Calculated properties

compound	system	theory	result
intermediate formed during Ga–As scission of GaCl₂(H₂O)-AsH₂ (GaAs model cluster) by OH⁻ in water	3 further explicit waters, etchant at 1 mol/L, hydrolysis; at this point: with the bond broken and no new group other than water on the metal	ωB97M-V/SMD//B3LYP-D4	central Ga atomic charge (IAO) 1.07 e; IAO-derived partial atomic charge on the As being displaced -0.62 e
intermediate formed during Ga–P scission of Ga(OH)₂(H₂O)-PH₂ (GaP model cluster) by OH⁻ in water	4 further explicit waters, etchant at 1 mol/L, hydrolysis; at this point: with the bond broken and no new group other than water on the metal	ωB97M-V/SMD//B3LYP-D4	central Ga atomic charge (IAO) 1.37 e; IAO-derived partial atomic charge on the P being displaced -0.63 e